Task: estimate the rVV10 result for tetragonal Hf4GaSn in P4/mcc (periodic 1/1 multilayer) (remark: doubtful).
Answer: RI at 193 nm 1.919

Task: estimate the mBEEF result for orthorhombic Ag2BiSb in Pmma (periodic 1/1 multilayer).
Answer: RI at 193 nm 0.893 and extinction coefficient at 193 nm 1.853

Task: estimate the DFT (PBEsol) result for tetragonal NiPtZn6 in P4/mmm (periodic 1/1 multilayer) (remark: doubtful: two programs disagree under PBEsol).
Answer: RI at 193 nm 0.990

Task: estimate the DFT (r2SCAN) result for orthorhombic yttrium diselenide in Immm.
Answer: RI at 193 nm 2.084 and extinction coefficient at 193 nm 2.098

Q: What does DFT (PBEsol) give for orthorhombic Pd4Si in Cmmm (remark: doubtful: two programs disagree under PBEsol)?
A: The RI at 193 nm is 1.309.

Q: What does MGGAC give for tetragonal TaNbZn4Tl2 in P4/mmm (periodic 1/1 multilayer)?
A: The RI at 193 nm is 1.313 and the extinction coefficient at 193 nm is 3.221.

Q: What does DFT (r2SCAN) give for orthorhombic Pd5Sn in Cmmm (remark: doubtful: two programs disagree under PBEsol)?
A: The RI at 193 nm is 1.276.